DFT results

Formula; Space group; Method; Frequency of the lowest Γ-point optical mode (negative values denote imaginary frequencies) [cm-1]
Sn₂SSe; R3̄m, rhombohedral; LDA; 51.62